Computed values

| Compound | Symmetry | Case | Method | Remark | Result |
|---|---|---|---|---|---|
| Si0.5Ge0.5(100) with the buckled-dimer p(2×2) reconstruction, originally bare, with an adsorbed Cl density of 6.5 atoms nm⁻² | - | reaction HCl(g) → Cl(surface) + 1/2 H2(g), surface area of 1.23 nm² per cell | RPBE//r²SCAN+rVV10 | r2SCAN+rVV10 missed its lab check on metals; one random arrangement of the alloy | mean energy change of the reaction on going from zero to this coverage -1.11 eV |
| reactant complex (RC) of the protolysis NiClI(g) + HI(g) → NiI2(g) + HCl(g) | - | triplet spin state | ωB97X-D3(BJ) | - | Ni–Cl distance (bond broken in the reaction) 2.12 angstrom; bond order (Mayer) of the Ni–Cl bond broken on going from reactants to products 1.01; H–I distance (bond broken in the reaction) 1.61 angstrom; bond order (Mayer) of the H–I bond broken on going from reactants to products 0.96; Ni–I separation for the bond created by the reaction 2.62 angstrom; MBO of the Ni–I bond that forms in the reaction 0.53 |
| 3C-SiC | F-43m | Al on Si's site next to a vacancy of C, 3C polytype, charge 0, spin 1/2, about Cs symmetry, nucleus: Si with 3 C at 1.86 to 1.91 Å, 3.22 Å from the atom with the most spin, mean of 2 alike | PBEsol on HSE06 geometries | another electronic state than HSE06's; the isotropic part lacks core polarization | ²⁹Si isotropic hyperfine coupling constant -11.2 MHz; b(²⁹Si) (A∥ = a + 2b) -2.22 MHz |
| fluorine incorporated in place of oxygen in an amorphous oxide of In, Ga and Zn in the atomic ratio 1:4:1 | - | in place of an O atom that had two Ga neighbors at 1.82 and 1.83 Å and one Zn neighbor at 2.02 Å | HSE06 (relaxed in HSE06) | a learned potential made the glass; not checked against measurements; one site in one model; one of its charges may have a lower form; the ion has left its site, so it's more like an interstitial near a neutral vacancy; it settled at another place or with other bonds; includes a lasting rearrangement of the glass | (+1/−1) transition level below the conduction band -0.49 eV |
| reaction Al(C2H5)3* + ZrCpCl3* → Al(C2H5)3Cl* + ZrCpCl2* on Al-terminated D023-ZrAl3(110) | - | - | RPBE//rev-vdW-DF2 | this method puts whole depositions too far uphill | ΔEr (each adsorbed species calculated separately) -0.58 eV |
| cubic CoTi intermetallic | Pm-3m | C bound to the Co vacancy, C coordination: 2 Co + 4 Ti | PBEsol on rescaled r²SCAN geometries | not checked against measurements; run without spin, though r2SCAN and PBEsol would make the crystal ferromagnetic; a site further from the vacancy may bind it more | interstitial C–vacancy binding energy without zero-point correction (positive = attractive) -0.11 eV; trapping energy of interstitial carbon at the vacancy (positive if trapping is favourable, including r2SCAN zero-point energy) -0.11 eV |
| short-circuited W(110)/HfO2(001)/W(110) capacitor with a polar Pca2_1 film | - | 8 cation planes thick, bcc W strained to fit the film, abrupt single-domain model, polarization counted from cubic fluorite, with 1 O added for each outermost cation at its top interface | LDA on r²SCAN+rVV10 geometries | not checked against measurements; such voltages were far off in lab checks, mostly with the wrong sign | Vbi at D = 0 (top electron barrier minus bottom) -0.08 V |
| reaction Ni(CH2CHCH2)(Cp)* → Ni(Cp)* + CH2CHCH2* on Ni/Si-terminated NiSi(111) precovered with 7.8 Ni per nm² | - | in-plane cell area 1.16 nm² | harmonic transition-state theory on r²SCAN+rVV10//rev-vdW-DF2 | the same calculation in rev-vdW-DF2 missed its lab check on clean surfaces' barriers; an adsorbed state may be short-lived; the barrier may be far too high, as the top wasn't joined to the reactant; a lower path, on which other bonds change too, may exist; no saddle, as the path falls straight to the products; may be too fast, as any rise to the separated fragments isn't counted | log10 of the rate constant of the forward reaction in s⁻¹ at 200 °C 7.0; log10 of the rate constant of the forward reaction in s⁻¹ at 300 °C 8.0; log10 of the rate constant of the forward reaction in s⁻¹ at 400 °C 8.7 |
| monoclinic HfO2 | P21/c | Mg on Hf's site next to Nb on Hf's site, charge 0, spin 1/2, about C1 symmetry, nucleus: Hf with 7 O at 2.06 to 2.23 Å, 2.23 Å from the atom with the most spin | PBEsol on HSE06 geometries | this charge is never the stable one; the isotropic part lacks core polarization | isotropic component of the ¹⁷⁷Hf hyperfine tensor -14.0 MHz; ¹⁷⁷Hf dipolar HFC A_dip (A∥ = A_iso + 2A_dip) -0.28 MHz |
| amorphous Ga-Zn oxide (Ga:Zn = 5:1) | - | Ga atom (bonded to 4 O; 3.54 Å from the defect) at an O vacancy holding two H (charge 0; as two H on metals; the missing O was bonded to 3 Ga; nearest metals Ga at 1.7 Å, Ga at 1.9 Å, Ga at 2.3 Å, Ga at 3.3 Å and Ga at 3.4 Å) | r2SCAN | such values missed their lab check; a learned potential made the glass | ⁷¹Ga quadrupolar coupling constant C_Q 12.8 MHz; electric-field-gradient (EFG) asymmetry η 0.48 |
| hydroxylated monoclinic ZrO2(-111), with 4.5 bridging OH per nm² | - | C atom (in C6H17HfN2O; bonded to 3 H and C; one of 2 alike) of the adsorbed product of the step O-Hf(NEtMe)3* + H2O → O-Hf(NEtMe)2(OH)* + HNEtMe (earlier: Hf(NEtMe)4 binds at O-H and loses NEtMe as HNEtMe), coverage 0.75 per nm² | HSE06 ΔSCF on r²SCAN+rVV10 geometries | its lab check passed, but had no case like this; the product may have lower forms | BE(C 1s) relative to E_vac of the surface prior to adsorption (single-line experimental calibration) 289.30 eV |
| cubic GaAs (gallium monoarsenide) | F-43m | substitutional Sb on the As site at the Ga-core undissociated 60° dislocation, Burgers vector 1/2⟨110⟩, line along ⟨110⟩, glide plane (111), core structure: glide set, with a 5/7 ring and a single period, one defect per 16.0 Å of line | r2SCAN | this method missed its lab check in Si | dislocation binding energy for a Fermi level 0.16 eV above the valence band maximum, positive if attractive 0.56 eV; dislocation binding energy for a Fermi level 0.72 eV above the valence band maximum, positive if attractive 0.56 eV |
| amorphous HfF4 | - | reaction Hf* + 4 F* + 3 Si(CH3)3(OCH3)(g) → Hf vacancy + HfF(OCH3)3(g) + 3 SiF(CH3)3(g) at a top Hf atom (originally bonded to 6 F), 1.39 nm² cell | HSE06-D3(BJ)//r²SCAN+rVV10 | r2SCAN+rVV10 missed its lab check on which materials etch; one site of one small amorphous model | overall reaction energy, normalized per atom removed 2.38 eV |
| amorphous ternary oxide containing gallium and zinc in a mole ratio of 1 to 5 | - | O atom (bonded to 2 Ga and 2 Zn; to 2 Ga and 1 Zn without the defect; 3.09 Å from the defect) at interstitial H (charge -1; as a hydroxyl; nearest metals Ga at 2.3 Å, Zn at 2.6 Å, Zn at 2.7 Å, Ga at 2.7 Å and Ga at 3.4 Å) | LAK on r²SCAN geometries | such values missed their lab check; a learned potential made the glass; metals trap two of the electrons, and in HSE06 such forms are almost never as stable as charge +1; the sign means little, as η is near 1 | ¹⁷O NMR quadrupolar coupling parameter C_Q 4.02 MHz |
| a single Sn adatom at a close-packed step of Ni(100) | - | - | transition-state theory on RPBE | the same calculation in r2SCAN+rVV10 missed its lab check on barriers | step-down hop rate per path at 25 °C 0.71 s⁻¹; step-down hop rate per path at 100 °C 230 s⁻¹; step-down hop rate per path at 250 °C 160000 s⁻¹; step-down hop rate per path at 400 °C 6.1e+06 s⁻¹ |
| amorphous In-Zn oxide (In:Zn = 1:5) | - | Zn atom (bonded to 4 O; 1.70 Å from the defect) at an O vacancy (charge +2; the missing O was bonded to 4 Zn; nearest metals Zn at 1.7 Å, Zn at 2.4 Å, Zn at 2.7 Å, Zn at 2.9 Å and In at 3.1 Å) | r2SCAN | not checked against measurements; a learned potential made the glass; includes a lasting rearrangement of the glass; without the cell's charged background, about 0.2 eV higher per unit of positive charge; with the core hole its sign may differ | Zn 1s XPS binding energy shift (initial-state approximation) referenced to the mean of all Zn sites in the defect-free film 0.39 eV; initial-state Zn 1s core-level binding energy shift relative to the same atom in the defect-free structure 0.57 eV |